First-principles data

| crystal | theory | remark | result |
|---|---|---|---|
| AlInN2(100) [wurtzite (11-20)]/Sb2Se3(100) | r2SCAN+rVV10 | - | separation work 0.53 J/m²; minimum interfacial distance 2.17 angstrom; interfacial dipole -0.66 eV |
| Pd2Si(0001)/HfSe2(0001) | r2SCAN+rVV10 | this method failed a lab check: work of separation | separation work 1.02 J/m² |
| YH2(110)/TiSi2(010) (Cmcm) | r2SCAN+rVV10 | - | separation work 2.45 J/m²; minimum interfacial distance 1.98 angstrom; contact potential across the interface -1.97 eV |
| LaPb3(100)/Cs2S3(010) | r2SCAN+rVV10 | this method failed a lab check: work of separation | separation work 0.69 J/m² |
| AgInS2(101)/WSe2(0001) | r2SCAN+rVV10 | - | separation work 0.27 J/m²; minimum interfacial distance 3.10 angstrom; interfacial dipole 0.29 eV |
| Pd5B2(100)/ZrSe3(001) | r2SCAN+rVV10 | this method failed a lab check: work of separation | separation work 1.36 J/m² |
| Ca(111) on Ta2C(01−12) (anti-CdI2 structure) | r2SCAN+rVV10 | - | ideal work of separation (W_sep) 2.12 J/m²; work of adhesion (limited to the metal's work of cohesion) 1.12 J/m²; contact angle (CA) 0 degrees; interfacial spacing d 2.11 angstrom |
| K(110) coating on Na2O(110) (antifluorite structure) | r2SCAN+rVV10 | this method failed a lab check: a work of adhesion's change between two substrates | ideal work of separation (W_sep) 0.47 J/m²; work of adhesion (limited to the metal's work of cohesion) 0.26 J/m²; contact angle (CA) 0 degrees |
| Zr2Ni(110)/SnS(100) | r2SCAN+rVV10 | this method failed a lab check: work of separation | separation work 2.61 J/m² |
| P42/ncm AuBr(001) on P-6m2 InSe(0001) | r2SCAN+rVV10 | - | separation work 0.19 J/m²; minimum interfacial distance 3.41 angstrom; interfacial dipole -0.02 eV |
| P42/mnm TaO2(100) on Pm-3m SmRh(111) | r2SCAN+rVV10 | - | separation work 2.17 J/m²; minimum interfacial distance 2.16 angstrom; contact potential across the interface 0.84 eV |
| I-4 Cu2ZnSnSe4(100) on R-3m SrCN2(01-12) | r2SCAN+rVV10 | - | separation work 0.22 J/m²; minimum interfacial distance 2.86 angstrom; interfacial dipole 0.53 eV |
| NiSb(10-11)/Pt(100) | r2SCAN+rVV10 | - | separation work 3.96 J/m²; minimum interfacial distance 2.51 angstrom; contact potential across the interface -1.43 eV |
| SrPd2(110)/SiGe(110) | r2SCAN+rVV10 | this method failed a lab check: work of separation | separation work 2.62 J/m² |
| SrNb4O6(001)/BaO(100) | r2SCAN+rVV10 | this method failed a lab check: work of separation | separation work 1.26 J/m² |
| Ti2AlN(0001)/LaOS(111) | r2SCAN+rVV10 | this method failed a lab check: work of separation | separation work 1.59 J/m² |
| TiAl(101) coating on Hf-terminated HfB2(0001) (aluminium diboride structure) | r2SCAN+rVV10 | - | ideal work of separation (W_sep) 4.03 J/m²; work of adhesion (limited to the metal's work of cohesion) 4.03 J/m²; contact angle (CA) 14 degrees; interfacial spacing d 2.54 angstrom |
| Pd(111) coating on MoO2(010) (tugarinovite structure) | r2SCAN+rVV10 | - | ideal work of separation (W_sep) 1.39 J/m²; work of adhesion (limited to the metal's work of cohesion) 1.39 J/m²; contact angle (CA) 105 degrees; interfacial spacing d 1.71 angstrom |
| Ag3Sn(100)/cubic GeTe(110) | r2SCAN+rVV10 | this method failed a lab check: work of separation | separation work 0.86 J/m² |
| Dy(10-10)/NbP(103) | r2SCAN+rVV10 | - | separation work 3.20 J/m²; minimum interfacial distance 2.69 angstrom; contact potential across the interface -1.51 eV |
| Pm-3n W(100) on Cmcm TiSi2(010) | r2SCAN+rVV10 | - | separation work 5.36 J/m²; minimum interfacial distance 2.48 angstrom; contact potential across the interface 0.99 eV |
| ThGe(100)/PtSi(100) | r2SCAN+rVV10 | - | separation work 2.33 J/m²; minimum interfacial distance 2.33 angstrom; contact potential across the interface -1.34 eV |
| Bi(0001) on NaCl(001) (rock salt structure) | r2SCAN+rVV10 | this method failed a lab check: a work of adhesion's change between two substrates | ideal work of separation (W_sep) 0.21 J/m²; work of adhesion (limited to the metal's work of cohesion) 0.21 J/m²; contact angle (CA) 110 degrees |
| Fd-3m YNi2(110) on F-43m ZnSe(110) | r2SCAN+rVV10 | this method failed a lab check: work of separation | separation work 2.07 J/m² |